{"compound": "BeRh2O4", "space_group": "Fd-3m", "method": "r²SCAN", "K0 [GPa]": 220}